Formula; Symmetry; System; Method; Result; experimental value
johannsenite (CaMnSi2O6); -; -; PBEsol+U; "high-frequency relative permittivity 3.26; ε_ion 6.30; index of refraction (n) 1.81; birefringence 0.047; sub-bandgap reflectance 0.083; αe 11.9 Å³ per formula unit"; refractive index = 1.71 (johannsenite, at 589 nm, least principal value)
montroydite (HgO); Pnma; electrons; r2SCAN + SOC; "highest power factor normalised by the relaxation time at 300 K 11 ×10¹⁰ W/(m K² s); highest power factor normalised by the relaxation time at 600 K 26 ×10¹⁰ W/(m K² s); highest power factor normalised by the relaxation time at 900 K 41 ×10¹⁰ W/(m K² s)"; -